First-principles data

Task: estimate the ωB97M(2)//PBE0-D3(BJ) result for the gas-phase reaction cyclo[CH(CH3)CH2CH2CH2CH2CH2] → cyclo[CH(CH3)CH2CH2CHCHCH2] + H2 (remark: not checked against measurements).
Answer: reaction enthalpy at 298 K 124.4 kJ/mol

Q: What does transition-state theory on RPBE with r²SCAN+rVV10's prefactor give for one Cu atom adsorbed on the Ir(111) slab with an applied equibiaxial tensile strain of 1.5% (remark: not checked against measurements)?
A: The rate per path of hopping in the easiest direction (25 °C) is 1e+10 s⁻¹, the rate per path of hopping in the easiest direction (100 °C) is 3e+10 s⁻¹ and the rate per path of hopping in the easiest direction (250 °C) is 1e+11 s⁻¹.

Q: What does rev-vdW-DF2//r²SCAN+rVV10 give for the reaction O-H* + Mo(NMe2)4 → O-Mo(NMe2)3* + HNMe2 (Mo(NMe2)4 = tetrakis(dimethylamido)molybdenum) at a full inhibitor layer of acetylacetone (enol) (bound by Hacac + OH* → C5H7O2* + H2O; 3.6 per nm²) on OH-terminated amorphous Al2O3 (7.2 OH nm⁻²) (1.11 nm² of surface per supercell) (remark: not checked against measurements; a surface atom is drawn up, over an unknown barrier; one patch of a glass that a learned potential made; the slab has a lower form)?
A: The reaction energy (from the separated reactants to the adsorbed products) is 1.64 eV and the reaction energy (from the separated reactants to the separated products) is 0.37 eV.

Q: What does r²SCAN with HSE06 band edges give for a Ta dopant on a B site in Al7BN8 (Cm, #8) (atomically ordered alloy, growth limit most favourable to defect formation, tantalum and boron chemical potentials of -0.86 and -0.91 eV, respectively, measured from the elements) (remark: the host itself is unstable; the chemical potentials are unsure; not converged with the cell's size; not checked against measurements)?
A: The formation energy with Fermi level at valence band top (charge +2) is -5.67 eV, the formation energy with Fermi level at valence band top (charge +1) is -2.55 eV, the formation energy with Fermi level at valence band top (charge 0) is 1.18 eV, the formation energy with Fermi level at valence band top (charge -1) is 6.01 eV, the formation energy with Fermi level at valence band top (charge -2) is 11.15 eV and the formation energy with Fermi level at valence band top (charge -3) is 16.55 eV.